{"compound": "SiO2 on Si(110) (model 2)", "system": "Si atom (bonded to 4 Si at 2.35 to 2.44 Å; 1.0 Å into the Si from the interface) in a stack", "method": "r2SCAN ΔSCF on HSE06 geometries", "remark": "atoms' shifts narrowly missed their lab check; one small model of the interface; the frozen core made Si's shifts 12% too large in test molecules", "Si 2p core-electron binding energy shift (ΔCEBE), with the average inside the silicon set to zero [eV]": 0.13}
{"compound": "SiO2/4H-SiC structure (polar faces) after nitridation", "system": "Si atom (bonded to 4 C at 1.88 to 1.91 Å; 4.7 Å from the defect's centre; 6.4 Å into the 4H-SiC from the interface at the C face (000-1) of 4H-SiC) at interstitial H (charge +1; 4.5 Å into the 4H-SiC from the interface at the Si face (0001) of 4H-SiC) in a stack", "method": "PBEsol ΔSCF on HSE06 geometries", "remark": "atoms' shifts narrowly missed their lab check; one small model of the interface; the frozen core made Si's shifts 12% too large in test molecules", "Si 2p core-level shift relative to the same atom in the defect-free structure [eV]": 0.28, "initial-state Si 2p binding energy shift relative to the same atom in the defect-free structure [eV]": 0.29, "final-state term of ΔEB(Si 2p) relative to the same atom in the defect-free model [eV]": -0.01}
{"compound": "diamond cubic Si", "space_group": "Fd-3m", "system": "interstitial Zn, charge +2, atom: Si with 4 Si at 2.36 to 2.42 Å and 1 Zn at 2.46 Å, 2.5 Å from the defect", "method": "HSE06 ΔSCF on r2SCAN geometries", "remark": "such values missed their lab check; one k-point can split like atoms by about 0.3 eV; the frozen core may make Si's shifts 10 to 20% too large", "ΔEB(Si 2p) relative to the perfect crystal [eV]": 1.00}